{"compound": "La3Ga5O12 (lanthanum gallium oxide)", "space_group": "Pm, no. 6", "system": "(100) surface plane", "method": "r2SCAN", "surface energy γ [J/m2]": 1.05}